First-principles data

We ran rev-vdW-DF2 on the reaction H2O2* → 2 OH* on Mo(110) precovered with 2.9 (CH3)3CN per nm² (1.75 nm² cell) (remark: this method missed its lab check on clean surfaces' barriers; no saddle, as the path falls straight to the products; a reactant or product has no intact minimum) and found that its energy at the proposed path's maximum minus that of the non-interacting adsorbed products is 5.36 eV and its maximum energy along the proposed reaction path, relative to the gas-phase reactant is -0.72 eV.
When SiH2I2* scission to SiH2I* + I* on Si-terminated CoSi2 (111) precovered by 3.4 C5H4Et (EtCp) nm⁻² (cell cross-section 1.49 nm^2) is calculated with optB88-vdW//rev-vdW-DF2 (remark: the same calculation in rev-vdW-DF2 missed its lab check on clean surfaces' barriers; the layer rearranges into a higher form than its reference, and a lower one may exist; the layer has a lower arrangement that the search missed; a lower path may have been missed; no saddle, and the path may rise further), the energy at the proposed path's maximum minus that of the non-interacting adsorbed products is 3.01 eV.